Calculated properties

## amorphous La2Si2O7 network, reaction La-O + CH3OH → La-OCH3 + H-O of one molecule with one La-O bond, at one 2.16 Å bond picked for a low transition state and for a low product, with the attacked La bonded to 6 O, and the leaving O to 3 La at angles of 127° and 138° to the bond
transition-state theory on r2SCAN+rVV10 results
remark: not checked against measurements; a learned potential made the glass; other bonds change too; may be several orders of magnitude too high; the search is unsure in glasses with a metal; the attacked bond doesn't fully break; no tunnelling or back reaction
log10 of the rate per bond in s⁻¹ (in equilibrium with the gas at 1 bar, 25 °C): 0.9

## amorphous InGaZnO4 network, reaction Ga-O + CH3OH → Ga-OCH3 + H-O of one molecule with one Ga-O bond, at one 1.84 Å bond picked for a low product, with the attacked Ga bonded to 4 O, and the leaving O to 2 Ga and 1 Zn at angles of 111° and 123° to the bond
transition-state theory on r2SCAN+rVV10 results
remark: not checked against measurements; a learned potential made the glass; other bonds change too; may be several orders of magnitude too high; the search is unsure in glasses with a metal; rough, as the saddle's unstable mode wasn't resolved; no tunnelling or back reaction
log10 of the rate per bond in s⁻¹ (in equilibrium with the gas at 1 bar, 25 °C): -16.9

## a-Si:H with C_H = 10 at.% (simulation cell: H12Si108), reaction Si-Si + H2S → Si-SH + H-Si of one molecule with one Si-Si bond, at one 2.45 Å bond picked for a low product, with the attacked Si bonded to 1 H and 3 Si, and the leaving Si to 4 Si at angles of 109°, 119° and 122° to the bond
transition-state theory on r2SCAN+rVV10 results
remark: not checked against measurements; a learned potential made the glass; other bonds change too; some cells of the glass have a lower form; may be several orders of magnitude too high; no tunnelling or back reaction
log10 of the rate per bond in s⁻¹ (in equilibrium with the gas at 1 bar, 25 °C): -14.8